Compound	Space group	Case	Theory	Remark	Result
RbErO2(11-20) surface	R-3m, rhombohedral	slab thickness = 3.4 Å	GGA-PBEsol	-	electron affinity 2.59 eV
MgPt2Ni	I4/mmm	(100) surface, 5.9 Å film	PBEsol+DMFT	-	calculated band gap 0.00 eV
V3Ni	Pm-3n, cubic	Cd_Ni, sublattice concentration 1/8	r²SCAN	-	lattice constant a 4.671 Å; mean distance from the doped site to its 12 nearest neighbours 2.701 Å; change in volume per atom 2.326 %
NbW(010) surface	Cmmm, orthorhombic	slab thickness = 11.3 Å	rMS-RPBEl	-	work function 4.49 eV
MgPdF6(10-10) surface	R-3, rhombohedral	slab thickness = 7.2 Å	r²SCAN	-	work function 8.99 eV
Mg3Rh2NiIn3	P-62m	neutral In-on-Mg antisite, 27-atom cell	r²SCAN	-	density of states within about 0.4 eV of the Fermi level 0.437 states/eV per atom
Ti3Co2Al	P4/mmm, tetragonal	-	MACE-MPA-0 (machine-learned potential)	-	elastic constant C44 61.45 GPa; Poisson's ratio (Hill average) 0.335; longitudinal speed of sound in a polycrystal 6.423 km/s; transverse speed of sound in a polycrystal 3.196 km/s; elastic Debye temperature 440.4 K
Fe3Pt	R-3m	(0001) surface, 3.4 Å film	GGA-PBEsol	-	net moment 2.29 μB/atom
MgCoGe(100) surface	P4/nmm, tetragonal	slab thickness = 13.4 Å	GGA-PBEsol	-	calculated band gap 0.00 eV
SrBaCdPbTe4	P-1	-	SevenNet-l3i5 (machine-learned potential)	-	highest zone-centre vibration of the computed cell 131.6 cm⁻¹
Hf4RhPd(010) surface	Cmmm, orthorhombic	slab thickness = 10.5 Å	DFT-LDA	-	work function 3.51 eV
LiInSe2(10-10) surface	R-3m, rhombohedral	slab thickness = 6.7 Å	r²SCAN	-	electron affinity 4.40 eV
hexagonal YSi2	-	Ru_Si, sublattice concentration 1/16	HSE	-	substitution energy -2.69 eV
ordered Li2BeSn0.25Ge0.75	P-43m, cubic	-	HSE	-	volume 12.8 Å³/atom
Au4Cu(001) surface	I4/mmm, tetragonal	slab thickness = 9.7 Å	r²SCAN	-	calculated band gap 0.00 eV
PtV2S6	-	Ti_V in a sheet, sublattice concentration 1/6	r²SCAN	-	lattice constant a 3.107 Å; lattice constant b 17.88 Å; height between the outermost atoms 3.562 Å; mean distance from the doped site to its 7 nearest neighbours 2.458 Å; change in area per atom 0.956 %
In2AlP3	C2221, orthorhombic	Hg_In (site 1 of 2), sublattice concentration 1/8	GGA-PBEsol	-	substitution energy 1.40 eV
ordered PbS0.75Te0.25	Cm, monoclinic	-	r²SCAN+rVV10	-	lattice constant a 8.787 Å; lattice constant b 8.636 Å; lattice constant c 7.460 Å
Ba2Pd6BAs	R-3m, rhombohedral	P_B, sublattice concentration 1/4	r²SCAN	-	substitution energy -1.29 eV
LaAu4(001) surface	I4/mmm, tetragonal	slab thickness = 4.8 Å	TM	doubtful	density of states within about 0.2 eV of the Fermi level 0.477 states/eV per atom
AlB3N3As	Pm	C substituting for N (site 3 of 3), 1 in 12	r²SCAN	-	density of states within about 0.4 eV of the Fermi level 0.092 states/eV per atom
CrFe5Ni6	C2/m, monoclinic	-	PET-OMat-S (machine-learned potential)	-	volume 11.2 Å³/atom
Y2CI2	P-3m1, trigonal	neutral V_I, 45-atom cell, μ_i = μ_i(pure element)	PET-OMat-S+D3(BJ) (machine-learned potential)	-	defect formation energy 2.62 eV
ordered Fe3Sn0.5Si0.5	P4/mmm, tetragonal	Ge_Sn, sublattice concentration 1/4	GGA-PBEsol	-	lattice constant a 3.969 Å; lattice constant c 5.848 Å; mean distance from the doped site to its 14 nearest neighbours 2.621 Å; change in volume per atom -1.939 %